harmonic transition-state theory on RPBE//rev-vdW-DF2 gives the reaction Mo(PF2)2(PF3)3* → Mo(PF2)(PF3)3* + PF2* on Mo(110) (remark: the path may not begin at the reactant's pose) a log10 of the reverse rate constant in s⁻¹ at 300 °C, per site at unit coverages of 4.3.

harmonic transition-state theory on optB88-vdW//rev-vdW-DF2 gives the bimolecular surface reaction of RuOF$_{4}$ and BH$_{2}$ adsorbates to RuOF$_{3}$ and BH$_{2}$F adsorbates on the (0001) face of ruthenium (remark: the same calculation in rev-vdW-DF2 missed its lab check on barriers; a bond is so stretched that an adsorbate may be little more than its pieces) a log10 of the reverse rate constant in s⁻¹ at 300 °C, per site at unit coverages of -5.2.